{"compound": "Al/Ru-terminated RuAl(110) with adsorbed Ru(CH3)Cl3", "method": "rev-vdW-DF2", "remark": "this method missed its lab check", "formation energy relative to Ru(s), CH4(g), HCl(g) and H2(g) [eV]": -2.44}
{"compound": "HCOO adsorbed on Ir(111) precovered with 7.8 Cl per nm²", "system": "1.03 nm² cell", "method": "optB88-vdW//rev-vdW-DF2", "remark": "the same calculation in rev-vdW-DF2 missed its lab check on clean surfaces; the search may have missed a lower arrangement of the layer", "reaction energy to form it from the gases H2O, CH4 and H2 [eV]": 1.81, "change in adsorption energy relative to the clean surface (positive = weaker binding) [eV]": 0.82}
{"compound": "Al(C2H5)3Cl adsorbed on Al-terminated NiAl(100)", "method": "optB88-vdW//rev-vdW-DF2", "remark": "the same calculation in rev-vdW-DF2 missed its lab check", "formation energy relative to Al(s), CH4(g), HCl(g) and H2(g) [eV]": 0.57}
{"compound": "W replacing Hf near the interface of an amorphous HfO2 layer on amorphous SiO2", "system": "0.3 Å into the amorphous HfO2 from interface 2, at a site bonded to 7 O, Fermi level at the VBM of amorphous HfO2, against bcc W and hcp Hf", "method": "r2SCAN", "remark": "one site in one model; includes a wider rearrangement of the stack; not converged with the cell's size; not checked against measurements", "E_f (q = -2) [eV]": 12.88, "E_f (q = -3) [eV]": 16.47, "E_f (q = -4) [eV]": 21.16}
{"compound": "OH adsorbed on Mo(321) precovered with 3.6 N(CH3)2 per nm²", "system": "1.11 nm² cell", "method": "rev-vdW-DF2", "remark": "this method missed its lab check on clean surfaces", "formation energy referenced to gas-phase H2O and H2 [eV]": -1.51, "change in adsorption energy relative to the clean surface (positive = weaker binding) [eV]": 0.30}
{"compound": "O vacancy near the interface of HfO2/SiO2 on Si(110)", "system": "1.2 Å into the amorphous SiO2 from interface 1, the upper (110) face of Si against SiO2, at a site bonded to 2 Si, Fermi level at the VBM of Si, against O2 molecules", "method": "r2SCAN", "remark": "one site in one model; not checked against measurements", "E_f (q = +2) [eV]": 6.64, "E_f (q = -1) [eV]": 6.47}
{"compound": "Zn replacing Al near the interface of an amorphous Al2O3 layer on amorphous InGa3Zn2O8", "system": "2.0 Å into the amorphous Al2O3 from interface 2, at a site bonded to 4 O, Fermi level at the VBM of amorphous InGa3Zn2O8, against hcp Zn and fcc Al", "method": "r2SCAN", "remark": "one site in one model; not checked against measurements", "E_f (q = 0) [eV]": 5.47, "E_f (q = -1) [eV]": 6.19}
{"compound": "H_i near the Al2SiO5/GaN(0001) interface", "system": "at 2.3 Å from interface 2 into amorphous Al2SiO5 (GaN (000-1), N face, against Al2SiO5), q = +1: bonded to 2 O, q = -1: bonded to 1 Al, EF at the VBM of GaN, relative to the isolated H2 molecule", "method": "HSE06", "remark": "one site in one model; the H stays a proton, with its electrons on the stack's own atoms; not checked against measurements", "E_f (q = 0) [eV]": 2.04}
{"compound": "interstitial H near the Si(001)/SiO2 interface", "system": "depth 2.7 Å in amorphous SiO2 measured from interface 1, 1 O bonds in the +1 charge state, 1 Si bonds in the -1 charge state, EF at VBM(Si), chemical potential from isolated H2", "method": "HISS", "remark": "one site in one model; not checked against measurements", "E_f (q = 0) [eV]": 2.44, "E_f (q = -1) [eV]": 3.33}
{"compound": "adsorbed Ti(CH3) on Si–Ti-terminated C54-TiSi2(131) (lattice constants ordered a < b < c)", "method": "rev-vdW-DF2", "remark": "this method missed its lab check", "formation energy relative to Ti(s), CH4(g) and H2(g) [eV]": -0.01}
{"compound": "interstitial H near the interface of SiO2 on the polar faces of 4H-SiC (model 3)", "system": "1.7 Å into the 4H-SiC from interface 1, the Si face, (0001), of 4H-SiC against SiO2, bonded to 1 C at charge +1, bonded to 3 Si at charge -1, Fermi level at the VBM of 4H-SiC, against H2 molecules", "method": "HISS", "remark": "one site in one model; not checked against measurements", "E_f (q = +1) [eV]": -0.21, "E_f (q = 0) [eV]": 2.63, "E_f (q = -1) [eV]": 4.45}
{"compound": "interstitial O near the interface of amorphous Al2O3 on amorphous In3GaZn2O8", "system": "1.3 Å into the amorphous Al2O3 from interface 1, bonded to 2 O at charge +2, bonded to 3 Al at charge -2, Fermi level at the VBM of amorphous In3GaZn2O8, against O2 molecules", "method": "HSE06", "remark": "one site in one model; the defect moves or rebonds away from this site; its depth differs with its charge; not checked against measurements", "E_f (q = -1) [eV]": 3.70, "E_f (q = -2) [eV]": 5.06}